Calculated properties

According to DFT-r2SCAN, an In atom (bonded to 6 O; to 5 O without the defect; 2.94 Å from the defect) at interstitial H (charge +1; as a hydroxyl; nearest metals In at 2.5 Å, In at 2.8 Å, In at 2.9 Å, In at 3.1 Å and In at 3.1 Å) in amorphous indium gallium zinc oxide with an atomic ratio of In:Ga:Zn = 3:1:1 (remark: not checked against measurements; a learned potential made the glass; without the cell's charged background, about 0.2 eV higher per unit of positive charge; with the core hole its sign may differ) has an initial-state In 1s core-level shift (CLS) from the mean In binding energy in the defect-free film of 0.24 eV and an initial-state In 1s core-level binding energy shift relative to the same atom in the defect-free structure of 0.23 eV.
At the HSE06 on r2SCAN geometries level, a Zn atom (neighbours O at 1.96, 2.01, 2.04 and 2.21 Å; H at 1.66 Å; nearest metal Ga at 2.91 Å; 1.66 Å from the defect) at interstitial H (charge 0; as H on metal; nearest metals Zn at 1.7 Å, Ga at 2.4 Å, In at 2.7 Å, Zn at 2.8 Å and Ga at 2.9 Å) in amorphous form of InGaZnO<sub>4</sub> (remark: a learned potential made the glass; the structure isn't a minimum in HSE06; this form is never the stable one in HSE06) shows a N<sub>s</sub>↑ − N<sub>s</sub>↓ in the atom's PAW sphere of 0.005 electrons, a p-orbital spin population in the atom's PAW sphere of 0.019 electrons and a d contribution to the atomic spin moment inside the PAW sphere of 0.074 electrons.
According to PBEsol on HSE06 geometries, As on Hf's site in monoclinic HfO2 (P21/c) (charge 0, spin 1/2, about C1 symmetry, nucleus: O with 3 Hf at 2.09 to 2.20 Å and 1 As at 2.40 Å, 2.4 Å from the atom with the most spin) (remark: this charge is never the stable one) has a Fermi contact hyperfine coupling a<sub>iso</sub> of ¹⁷O of -20.5 MHz, a ¹⁷O dipolar hyperfine coupling T (A∥ = a<sub>iso</sub> + 2T) of -9.11 MHz, a nuclear quadrupole coupling constant of ¹⁷O of -1.95 MHz and a net unpaired spin inside the atomic Voronoi polyhedron of 0.064 electrons.
At the B2GP-PLYP-D3(BJ)//ωB97X-D3(BJ) level, the gas-phase ion-pair formation e⁻ + PH2Me → PHMe⁺ + H⁻ + e⁻ (remark: not checked against measurements) shows a 0 K thermochemical limit for the reaction of 11.51 eV.
At the optB88-vdW//rev-vdW-DF2 level, H* on Ru(0001) at an acac* precoverage of 1.9 nm⁻² (1.59 nm² cell, acac: acetylacetonate) (remark: the same calculation in rev-vdW-DF2 missed its lab check on clean surfaces; the clean surface's cell may differ in width) shows a ΔΔE_ads vs. clean surface (positive = weaker binding) of 0.03 eV.
According to ωB97X-D3(BJ), gaseous InBr2⁻ (singlet, anion of: indium dibromide) has an In(center)–Br(ligand) distance of 2.678 Å and a Br–In–Br angle of 98 deg.
According to DFT-r2SCAN, interstitial Si in zinc-blende SiGe (F-43m) (an ordered alloy, charge +2, Td symmetry, local vibrational mode: the 2nd highest of 2 found about its light atoms, mostly of atoms other than the defect's Si, 3-fold degenerate, in a phonon gap) (remark: its lab check passed, but had no case like this; further local modes may be missing) has an isotopic shift Δν in the harmonic approximation (³⁰Si relative to ²⁸Si at the Si atom of the defect) of -0.5 cm⁻¹.
At the rev-vdW-DF2 level, an adatom of Au on free-standing monolayer antimonene (buckled honeycomb) (remark: depends on the cell's size; not checked against measurements) shows an E<sub>f</sub>(q = 0), μ_Au = μ(fcc Au) of 1.37 eV.